First-principles data

compound, system, theory, remark, potential energy over the perfect crystal's (at the trajectory's highest frame) [eV]
Si2N2O, "PKA on the Si sublattice, sinoite-type, a > b > c, 3 N + 1 O coordinated site, 200 atoms, T = 0 K, PKA direction [-1 0.3 -0.33], 23° off the closest bond, passing 0.6 Å from the O atom 1.5 Å ahead, one run with a 32.6 eV recoil", PBEsol on r²SCAN geometries, not checked against measurements, 24.42
BN, "recoiling B atom, hexagonal BN structure, bonded to 3 N, 192-atom cell at 0 K, at r2SCAN+rVV10's lattice, kicked along [0.82 0.18 -1 0.92], 69° from pointing at a bonded neighbour, on a line that passes 0.7 Å from the B atom 4.3 Å ahead, one trajectory after a recoil of 35.7 eV", r²SCAN, not checked against measurements, 27.94